Task: estimate the r2SCAN result for TiMoZn<sub>4</sub> [F-43m, no. 216].
Answer: EFG V<sub>zz</sub> (Ti) 0.00 ×10²¹ V/m², EFG V<sub>zz</sub> (Mo) 0.00 ×10²¹ V/m², EFG V<sub>zz</sub> (Zn) 4.68 ×10²¹ V/m², electric field gradient asymmetry η at the zinc nucleus 0.00, abs(C<sub>Q</sub>) for Zn 13.8 MHz and highest Zn NQR frequency 4.14 MHz

Q: What does r2SCAN give for MgPt<sub>5</sub> [Cmmm, no. 65]?
A: The EFG V<sub>zz</sub> (Mg) is 0.39 ×10²¹ V/m², the electric field gradient asymmetry η at the magnesium nucleus is 0.01, the abs(C<sub>Q</sub>) for Mg is 1.86 MHz and the highest Mg NQR frequency is 0.558 MHz.

Q: What does r2SCAN give for AgF3 [P6122]?
A: The EFG V<sub>zz</sub> (Ag) is -25.3 ×10²¹ V/m² and the electric field gradient asymmetry η at the silver nucleus is 0.01.

Task: estimate the r2SCAN result for AgBiIn<sub>4</sub>S<sub>8</sub> [R3m, no. 160].
Answer: EFG V<sub>zz</sub> (Ag) -2.57 ×10²¹ V/m², electric field gradient asymmetry η at the silver nucleus 0.00, EFG V<sub>zz</sub> (Bi) -9.03 ×10²¹ V/m², electric field gradient asymmetry η at the bismuth nucleus 0.00, abs(C<sub>Q</sub>) for Bi 92.1 MHz and highest Bi NQR frequency 15.4 MHz

Task: estimate the r2SCAN result for Li<sub>3</sub>NpSn<sub>2</sub>S<sub>6</sub> [C2/m, no. 12].
Answer: EFG V<sub>zz</sub> (Sn) 0.90 ×10²¹ V/m² and electric field gradient asymmetry η at the tin nucleus 0.39

Task: estimate the r²SCAN+rVV10 result for Y<sub>2</sub>CuInTe<sub>4</sub> [Cmcm, no. 63].
Answer: EFG V<sub>zz</sub> (Y) -0.32 ×10²¹ V/m², electric field gradient asymmetry η at the yttrium nucleus 0.11, EFG V<sub>zz</sub> (Cu) 2.17 ×10²¹ V/m², electric field gradient asymmetry η at the copper nucleus 0.78, abs(C<sub>Q</sub>) for Cu 11.6 MHz and highest Cu NQR frequency 6.35 MHz

Task: estimate the r2SCAN result for K2ZrF6 [Cmcm].
Answer: EFG V<sub>zz</sub> (K) 0.53 ×10²¹ V/m², electric field gradient asymmetry η at the potassium nucleus 0.17, abs(C<sub>Q</sub>) for K 0.776 MHz, highest K NQR frequency 0.390 MHz, EFG V<sub>zz</sub> (Zr) -8.28 ×10²¹ V/m² and electric field gradient asymmetry η at the zirconium nucleus 0.78

Task: estimate the r2SCAN result for HfNiSi<sub>3</sub> [Cmmm, no. 65].
Answer: EFG V<sub>zz</sub> (Hf) -3.50 ×10²¹ V/m², electric field gradient asymmetry η at the hafnium nucleus 0.18, abs(C<sub>Q</sub>) for Hf 285 MHz, highest Hf NQR frequency 60.8 MHz, EFG V<sub>zz</sub> (Ni) 1.28 ×10²¹ V/m² and electric field gradient asymmetry η at the nickel nucleus 0.18

Task: estimate the r2SCAN result for HfZrFeSi<sub>2</sub> [C2/m, no. 12].
Answer: EFG V<sub>zz</sub> (Hf) 6.73 ×10²¹ V/m², electric field gradient asymmetry η at the hafnium nucleus 0.93, abs(C<sub>Q</sub>) for Hf 548 MHz, highest Hf NQR frequency 107 MHz, EFG V<sub>zz</sub> (Zr) 4.11 ×10²¹ V/m² and electric field gradient asymmetry η at the zirconium nucleus 0.57

Task: estimate the r²SCAN+rVV10 result for CsGaBr<sub>4</sub> [Pnma, no. 62].
Answer: EFG V<sub>zz</sub> (Cs) -3.24 ×10²¹ V/m², electric field gradient asymmetry η at the cesium nucleus 0.32, abs(C<sub>Q</sub>) for Cs 0.269 MHz, highest Cs NQR frequency 0.057 MHz, EFG V<sub>zz</sub> (Ga) -0.95 ×10²¹ V/m² and electric field gradient asymmetry η at the gallium nucleus 0.72

Q: What does r2SCAN give for V<sub>2</sub>Rh<sub>3</sub> [Immm, no. 71]?
A: The EFG V<sub>zz</sub> (V) is 1.04 ×10²¹ V/m², the electric field gradient asymmetry η at the vanadium nucleus is 0.38, the abs(C<sub>Q</sub>) for V is 1.30 MHz and the highest V NQR frequency is 0.275 MHz.

Task: estimate the r²SCAN+rVV10 result for Cs<sub>3</sub>K<sub>3</sub>CdCl<sub>8</sub> [R-3m, no. 166].
Answer: EFG V<sub>zz</sub> (Cs) -10.4 ×10²¹ V/m², electric field gradient asymmetry η at the cesium nucleus 0.34, abs(C<sub>Q</sub>) for Cs 0.866 MHz, highest Cs NQR frequency 0.183 MHz, EFG V<sub>zz</sub> (K) 1.50 ×10²¹ V/m² and electric field gradient asymmetry η at the potassium nucleus 0.39

Q: What does r2SCAN give for BaAgF4 [C2/c]?
A: The EFG V<sub>zz</sub> (Ag) is -6.71 ×10²¹ V/m², the electric field gradient asymmetry η at the silver nucleus is 0.14, the EFG V<sub>zz</sub> (Ba) is 5.56 ×10²¹ V/m², the electric field gradient asymmetry η at the barium nucleus is 0.43, the abs(C<sub>Q</sub>) for Ba is 31.7 MHz and the highest Ba NQR frequency is 16.3 MHz.

Task: estimate the r2SCAN result for YScPdPt [Amm2, no. 38].
Answer: EFG V<sub>zz</sub> (Y) 3.18 ×10²¹ V/m², electric field gradient asymmetry η at the yttrium nucleus 0.82, EFG V<sub>zz</sub> (Sc) -1.02 ×10²¹ V/m², electric field gradient asymmetry η at the scandium nucleus 0.83, abs(C<sub>Q</sub>) for Sc 5.43 MHz and highest Sc NQR frequency 1.08 MHz

Task: estimate the r2SCAN result for Y<sub>2</sub>Rh [C2/m, no. 12].
Answer: EFG V<sub>zz</sub> (Rh) 5.44 ×10²¹ V/m² and electric field gradient asymmetry η at the rhodium nucleus 0.51

Task: estimate the r2SCAN result for MgHgO<sub>2</sub> [R-3m, no. 166].
Answer: EFG V<sub>zz</sub> (Mg) 0.96 ×10²¹ V/m², electric field gradient asymmetry η at the magnesium nucleus 0.00, abs(C<sub>Q</sub>) for Mg 4.62 MHz, highest Mg NQR frequency 1.39 MHz, EFG V<sub>zz</sub> (O) 13.6 ×10²¹ V/m² and electric field gradient asymmetry η at the oxygen nucleus 0.00